Simulation summary

At the r²SCAN+rVV10 level, monoclinic ScAl$_3$N$_4$ (010) on top of hexagonal WN (0001), which rearranged (remark: this method missed its lab check) shows a static permittivity of the film along the normal of 9.18.
According to HSE, I-42d CuGaS2(110) on F-43m GaP(110) (remark: this method missed its lab check) has a conduction offset (film less substrate) of -0.17 eV.
At the r²SCAN+rVV10 level, Bi(0001) on LaScO3(100) (orthorhombic perovskite structure) shows a spacing of 2.59 Å.
At the r²SCAN+rVV10 with HSE06 band edges level, cubic GaP (110) with a cubic PbSe (110) overlayer shows a valence offset (film less substrate) of 0.27 eV.
According to r²SCAN with HSE06 band edges, LaSn3 on ZnO(0001) (remark: this method failed its lab check) has an electron barrier of -0.94 eV and a hole barrier of 3.43 eV.
According to r²SCAN+rVV10, cubic SrF$_2$ (111) on top of fcc Rh (111) (remark: this method missed its lab check) has a static permittivity of the film's bulk crystal along the normal of 6.49 and an electronic permittivity of the film's bulk crystal along the normal of 2.18.
At the r²SCAN level, Mg incorporated on Al or In sites at the In$_{0.5}$Al$_{0.5}$As/InP(001) heterojunction interface (1.43 x 10^14 cm^-2) shows a segregation energy (from the interior of InP) of -0.06 eV, a segregation energy (from the interior of In0.5Al0.5As) of 0.01 eV and a partition energy (inside In0.5Al0.5As less inside InP) of -0.07 eV.
According to r²SCAN, Mo(110)/4H-SiC(0001) contact with F on an interstitial site at the interface (1.22 x 10^14 cm^-2) (remark: another sort of site lies lower; the contact is strongly strained; a lone dopant may differ; an idealized interface; this method failed its lab check on Si and Ge) has an energy relative to the main interface site (as an interstitial, in the interior of 4H-SiC) of 4.32 eV, an energy relative to the main interface site (as an interstitial, in the interface) of 0.00 eV, an energy relative to the main interface site (as an interstitial, in the interior of Mo) of 4.23 eV and an energy relative to the main interface site (in place of Mo, in the interior of Mo) of 3.78 eV.
At the r²SCAN+rVV10 level, WSe$_2$ (2L) shows a normal stiffness of 70.7 GPa/nm, a shear stiffness of 24.4 GPa/nm and a gap between the layers' outermost nuclei of 3.256 Å.
According to r²SCAN+rVV10, Li(110) on N-ended Ta2N(11−21) (ε-Fe2N structure) has a work of separation of 2.04 J/m², a work of adhesion (at most twice the metal's surface energy) of 1.10 J/m², a contact angle of 0 degrees and a spacing of 1.25 Å.
According to r²SCAN+rVV10, tetragonal LaOF (101) on top of bcc W (110) (remark: an idealized interface; this method failed its lab check) has an inverse interface capacitance with frozen ions of -1.8 m²/F and an added equivalent oxide thickness with frozen ions of -0.6 Å.
At the r²SCAN with HSE06 band edges level, BAs (110) covered by RhGa (remark: this method failed its lab check) shows an electron barrier of 1.34 eV and a hole barrier of 0.42 eV.